{"compound": "tetragonal Ag3H2F", "space_group": "I4/mmm, #139", "method": "MVS", "conduction-band effective mass [m0]": 0.31}
{"compound": "Mg2LaAgF8", "space_group": "I4/mmm", "method": "r2SCAN", "conduction-band effective mass [m0]": 0.60}
{"compound": "cubic BaSn3Te4", "space_group": "Pm-3m, #221", "method": "PBEsol", "remark": "doubtful: the gap is so narrow that the bands may be inverted", "conduction-band effective mass [m0]": 0.10}
{"compound": "CsAuSe", "space_group": "Cmcm", "method": "LDA", "conduction-band effective mass [m0]": 0.33}
{"compound": "trigonal MgPb2SSe2", "space_group": "P-3m1, #164", "method": "PBEsol", "conduction-band effective mass [m0]": 0.24}
{"compound": "orthorhombic Mg3SeO2", "space_group": "Cmc21, #36", "method": "mBJ", "conduction-band effective mass [m0]": 0.33}
{"compound": "cubic SrZrF6", "space_group": "Fm-3m, #225", "method": "r2SCAN", "remark": "doubtful", "conduction-band effective mass [m0]": 3.52}
{"compound": "CaSiTeO6", "space_group": "P-6c2", "method": "PBEsol", "conduction-band effective mass [m0]": 0.56}
{"compound": "tetragonal GaAl4As4Bi", "space_group": "I-4m2, #119", "method": "PBEsol", "conduction-band effective mass [m0]": 0.07}
{"compound": "CuBSSe", "space_group": "I212121", "method": "SG4", "remark": "doubtful", "conduction-band effective mass [m0]": 0.43}
{"compound": "monoclinic SrHfNbVO8", "space_group": "Cm, #8", "method": "HLE17", "remark": "doubtful", "conduction-band effective mass [m0]": 1.91}
{"compound": "Sn2GeSiO8", "space_group": "Imm2", "method": "r2SCAN", "conduction-band effective mass [m0]": 0.27}
{"compound": "tetragonal LiPbAs", "space_group": "P4/nmm, #129", "method": "mBEEF", "remark": "doubtful: the gap is so narrow that the bands may be inverted", "conduction-band effective mass [m0]": 0.14}
{"compound": "InGa3S4Te2", "space_group": "P1", "method": "PBEsol", "conduction-band effective mass [m0]": 0.20}
{"compound": "CaAlSbO", "space_group": "P63mc", "method": "SOGGA11", "conduction-band effective mass [m0]": 0.25}
{"compound": "Mo2SSe2Te", "space_group": "R3m", "method": "rVV10", "conduction-band effective mass [m0]": 0.71}
{"compound": "monoclinic Al2PAs", "space_group": "P21/m, #11", "method": "r2SCAN", "remark": "doubtful", "conduction-band effective mass [m0]": 0.21}
{"compound": "tetragonal GePtO4", "space_group": "I41md, #109", "method": "PBEsol", "conduction-band effective mass [m0]": 0.44}
{"compound": "cubic MgScIrSi", "space_group": "F-43m, #216", "method": "r2SCAN", "conduction-band effective mass [m0]": 0.33}
{"compound": "triclinic Mg2Cd2SeS3", "space_group": "P1, #1", "method": "SCAN+rVV10", "conduction-band effective mass [m0]": 0.21}
{"compound": "cubic SrCaRuH6", "space_group": "F-43m, #216", "method": "r2SCAN+D3(BJ)", "conduction-band effective mass [m0]": 0.70}
{"compound": "InGaAl3As5", "space_group": "R3m", "method": "r2SCAN", "conduction-band effective mass [m0]": 0.10}
{"compound": "tetragonal Ca2GaSbO6", "space_group": "I4/m, #87", "method": "PBEsol", "conduction-band effective mass [m0]": 0.34}
{"compound": "cubic RbKS", "space_group": "F-43m, #216", "method": "PBEsol", "conduction-band effective mass [m0]": 0.34}
{"compound": "rhombohedral NaRhSe2", "space_group": "R3m, #160", "method": "HSE06", "conduction-band effective mass [m0]": 0.28}
{"compound": "Na2ScPS4", "space_group": "P2/m", "method": "HSE06", "conduction-band effective mass [m0]": 0.28}
{"compound": "trigonal HfZr2S3Se3", "space_group": "P3m1, #156", "method": "TASK", "conduction-band effective mass [m0]": 0.68}
{"compound": "rhombohedral MnPtBr6", "space_group": "R-3, #148", "method": "PBEsol", "remark": "not the ground state", "conduction-band effective mass [m0]": 1.08}
{"compound": "orthorhombic Ga5As3Se3", "space_group": "Pmm2, #25", "method": "r2SCAN", "conduction-band effective mass [m0]": 0.11}
{"compound": "trigonal K3HF2", "space_group": "P-3m1, #164", "method": "MS0", "conduction-band effective mass [m0]": 0.57}
{"compound": "tetragonal In2Al3PAs4", "space_group": "I-4m2, #119", "method": "LDA", "conduction-band effective mass [m0]": 0.08}
{"compound": "monoclinic AgAlSnTe2S2", "space_group": "C2, #5", "method": "r2SCAN", "remark": "doubtful", "conduction-band effective mass [m0]": 0.35}